Calculated properties

HfInNb in I4mm, no. 107, (110)-oriented surface, 17.5 Å film by r²SCAN -> vacuum work function 4.49 eV
BaCu4As2 in R-3m, (10-10) surface, 6.0 Å film by MS-PBEl -> vacuum work function 3.13 eV
MoTi₄ in P2₁/m, no. 11, (010)-oriented surface, 4.4 Å film by HSE -> vacuum work function 3.89 eV
AgPd₈Zn₂, (010)-cut slab, about 10 Å thick (on the ordered crystal's own axes), with Ni for the outermost Pd by GGA-PBEsol (remark: doubtful: the cells may differ in a second way, such as a distortion that only some of them made, so their differences needn't come from the stated change) -> vacuum work function 4.92 eV
Al₃Ga₂Zr in C2/c, no. 15, (001)-oriented surface, 15.6 Å film by TM -> vacuum work function 4.07 eV
Y4Rh2Au, (10-11) film, about 12 Å thick (on the ordered crystal's own axes), with La for the outermost Y by GGA-PBEsol -> vacuum work function 2.60 eV
La₃NiPt₂Sn₃, (101̄0)-cut slab, about 13 Å thick (on the ordered crystal's own axes), with Lu for the outermost La by r²SCAN -> vacuum work function 3.67 eV
AgAl₃Ga₂ in C2/m, no. 12, (010)-oriented surface, 8.7 Å film by HSE -> vacuum work function 3.96 eV
FeNb₂ in I4/mmm, no. 139, (100)-oriented surface, 6.2 Å film by N12 (remark: doubtful) -> vacuum work function 3.70 eV
La₄Se₅Sr in I4/mmm, no. 139, (110)-oriented surface, 6.0 Å film by r²SCAN -> vacuum work function 2.40 eV
VIr2Zn in P4/mmm, (110) surface, 5.9 Å film by HSEsol -> vacuum work function 5.09 eV
Au₂Tm in I4/mmm, no. 139, (001)-oriented surface, 9.0 Å film by GGA-PBEsol -> vacuum work function 4.58 eV